DFT results

compound & space group & method & result \\
\hline
YCuZn$_{3}$ & Cmcm, No. 63 & r2SCAN & formation energy per atom -0.31 eV/atom \\
AgPSe3F6 & C2/m & r2SCAN+rVV10 & theoretical energy band gap 2.00 eV \\
Ag$_{2}$TiTe$_{3}$ & C2/m, No. 12 & r2SCAN+rVV10 & titanium electric field gradient (V$_{zz}$) -3.17 ×10²¹ V/m²; asymmetry parameter of the electric field gradient at Ti 0.17; magnitude of C$_{Q}$(Ti) 18.9 MHz; highest nuclear quadrupole resonance frequency of titanium 4.04 MHz \\
Hf$_{2}$Ti$_{3}$Ir & P6$_{3}$/mmc, No. 194 & r2SCAN & resistivity–mean free path product along the worst axis 18.4 ×10⁻¹⁶ Ω m²; spin polarization P of the electric current -42 % \\
C$_{16}$H$_{11}$BrN$_{2}$O$_{3}$ & P$\bar{1}$, No. 2 & r2SCAN+rVV10 shifted to the HSE06 gap & long-wavelength refractive index 1.88; ε$_{inf}$ 3.52; 589 nm refractive index 1.96; long-wavelength Δn 0.459; birefringence Δn at 589 nm 0.564; constringence 11 \\
SrPd$_{9}$Pt$_{3}$ & C2/m, No. 12 & r2SCAN & Pd–Pd nearest-neighbor distance 2.63 angstrom; nearest-neighbour bond length d(Pd–Pt) 2.63 angstrom; Pt–Pt nearest-neighbor distance 2.63 angstrom; nearest-neighbour bond length d(Sr–Pd) 3.20 angstrom \\
Y$_{3}$CoGa$_{5}$ & P$\bar{6}$2m, No. 189 & r2SCAN & Y 4d projected DOS at the Fermi level (states/eV per Y atom) 0.36; Co 3d projected DOS at the Fermi level (states/eV per Co atom) 0.65; Ga 4s projected DOS at the Fermi level (states/eV per Ga atom) 0.018; Ga 4p projected DOS at the Fermi level (states/eV per Ga atom) 0.20 \\
Ag$_{2}$Bi$_{2}$S$_{3}$Cl$_{2}$ & P$\bar{1}$, No. 2 & r2SCAN shifted to the HSE06 gap & n (λ = 589 nm, E ⊥ ac) 2.71; real part of the refractive index for E ∥ c at 589 nm 2.84; refractive index n along [100] at λ = 589 nm 2.92 \\
ordered Ba$_{0.5}$Ca$_{0.5}$AgAs & P$\bar{3}$m1, No. 164 & r2SCAN+rVV10 & E above hull 18 meV/atom; cohesion energy 3.73 eV/atom; ρ$_{calc}$ 6.16 g cm⁻³ \\
Rb2Pb2Ti2O7 & P-3m1 & r2SCAN & Ti 3d electron count per atom (filled states) 2.1; occupied Ti 3d band center relative to the valence band maximum -2.40 eV; O 2p electron count per atom (filled states) 4.9; occupied O 2p band center relative to the valence band maximum -1.73 eV \\
Fe$_{3}$Al (triiron aluminide) & I4/mmm, No. 139 & r2SCAN & real part of the dielectric function at 633 nm -4.0; optical dielectric constant (imaginary part, 633 nm) 18 \\
ordered Ba$_{0.5}$Sr$_{0.5}$MoO$_{4}$ & I$\bar{4}$m2, No. 119 & r2SCAN & basal-plane hole effective mass 3.4 m_e; effective mass of holes in the c direction 5.1 m_e \\